{"formula": "Y2ZnIn", "case": "(110) film, about 8 Å thick", "xc": "hybrid DFT (HSE06)", "remark": "doubtful", "density of states within about 0.2 eV of the Fermi energy [states/eV per atom]": 0.573}
{"formula": "RhPd2In6", "sg": "No. 164", "xc": "hybrid DFT (HSE06)", "density of states within about 0.2 eV of the Fermi energy [states/eV per atom]": 0.355}
{"formula": "NdPtIn", "sg": "No. 189", "xc": "v2-sregTM", "density of states within about 0.2 eV of the Fermi energy [states/eV per atom]": 0.915, "DOS spin polarization near EF [%]": 22.47, "highest spin moment of any atom [μ_B]": 2.958}
{"formula": "V5Mo2(100)", "sg": "No. 12", "case": "9.0 Å thin film", "xc": "DFT (LDA)", "density of states within about 0.2 eV of the Fermi energy [states/eV per atom]": 1.053}
{"formula": "CuAl4", "sg": "No. 166", "xc": "DFT (LDA)", "density of states within about 0.2 eV of the Fermi energy [states/eV per atom]": 0.367}
{"formula": "Ti2Rh", "sg": "I4/mmm", "case": "(110) surface, 6.4 Å film", "xc": "vdW-DF-cx", "density of states within about 0.2 eV of the Fermi energy [states/eV per atom]": 1.462}
{"formula": "MnFe3PtPd", "case": "(110) film, about 8 Å thick (on the ordered crystal's own axes), with Ni for the outermost Mn", "xc": "HSE12", "density of states within about 0.2 eV of the Fermi energy [states/eV per atom]": 0.231, "DOS spin polarization near EF [%]": -20.96, "highest spin moment of any atom [μ_B]": 3.923}
{"formula": "FePt4", "sg": "I4/m", "case": "(110) surface, 8.7 Å film", "xc": "DFT-PBEsol", "density of states within about 0.2 eV of the Fermi energy [states/eV per atom]": 1.327, "DOS spin polarization near EF [%]": -8.03, "highest spin moment of any atom [μ_B]": 3.165}